Simulation summary

We ran r²SCAN+rVV10 on SiMe3F adsorbed on bare Ge(100), with buckled dimers (p(2×2)) (molecular adsorption, coverage 0.78 nm⁻²) and found that its shortest bond from adsorbate F to surface Ge is 2.35 angstrom and its largest change in Si–F bond distance upon adsorption is 0.041 angstrom.
We ran r²SCAN+rVV10 on WF₆ on an initially clean (100) surface of Si₀.₅Ge₀.₅ with tilted (buckled) dimers in a p(2×2) arrangement (molecular adsorption, coverage 0.82 nm⁻²) (remark: the gap nearly closes, so it's sensitive to the cell and method; one random arrangement of the alloy; at best metastable, as a reacted form is lower in r2SCAN+rVV10) and found that its shortest bond from adsorbate F to surface Ge is 2.03 angstrom, its shortest bond from adsorbate F to surface Si is 1.77 angstrom and its largest change in W–F bond distance upon adsorption is 0.296 angstrom.